Within r2SCAN, Ba2LaNb5O15 in P4/mbm is found to have a main component Vzz of the EFG tensor at Ba of 11.4 ×10²¹ V/m², an EFG asymmetry (Ba) of 0.34, a magnitude of the Ba quadrupole coupling constant of 65.3 MHz, a highest ν_NQR(Ba) of 33.3 MHz, a main component Vzz of the EFG tensor at La of -1.86 ×10²¹ V/m² and an EFG asymmetry (La) of 0.00.
Within r2SCAN+U, CsPu3F9 in P-6m2 is found to have a cesium 5p occupation number per atom of 5.9, a centroid of the occupied Cs 5p PDOS (E_VBM = 0) of -9.89 eV, a plutonium 6d occupation number per atom of 1.0, a centroid of the occupied Pu 6d PDOS (E_VBM = 0) of -6.32 eV, a plutonium 5f occupation number per atom of 5.2 and a centroid of the occupied Pu 5f PDOS (E_VBM = 0) of -1.33 eV.
RbLiMg(BH4)4 in Aea2 was studied in r2SCAN, where its E_hull equals 0.0 meV per atom, its cohesive energy equals 3.22 eV atom⁻¹ and its ρ_calc equals 1.24 g/cm3.
Mg2InTi3S8 in R-3m was studied in r2SCAN, where its main component Vzz of the EFG tensor at Mg equals 0.31 ×10²¹ V/m², its EFG asymmetry (Mg) equals 0.62, its magnitude of the Mg quadrupole coupling constant equals 1.50 MHz, its highest ν_NQR(Mg) equals 0.422 MHz, its main component Vzz of the EFG tensor at In equals 3.98 ×10²¹ V/m² and its EFG asymmetry (In) equals 0.69.